Calculated properties

| formula | space group | method | remark | ΔHf [eV per atom] |
|---|---|---|---|---|
| Na₃Li₂InO₄ | C2, no. 5 | r2SCAN+D3(BJ)-ATM | doubtful: it includes the strain energy of another functional's geometry | -1.6 |
| ordered Ga₀.₄Al₀.₆P₀.₂Sb₀.₈ | R3m, no. 160 | SevenNet-0 (machine-learned potential) | - | -0.2 |
| KH₃N₃C₃O₃Cl | R3m, no. 160 | PBEsol | doubtful: it relaxed to a cell whose proportions differ from the given one's by over 8% | -0.9 |
| SnGeSi | Imm2, no. 44 | LDA | - | 0.1 |
| Zn₃GeN | Pm-3m, no. 221 | WC | - | 0.3 |
| Co₂FePd₅ | I4/mmm, no. 139 | SevenNet-0 (machine-learned potential) | - | 0.0 |
| HfTi3Zr4N2 | Fmmm | HSE06 | - | -0.7 |
| Bi2ScO4F | C2/m | rev-vdW-DF2 | doubtful: it includes the strain energy of another functional's geometry | -2.3 |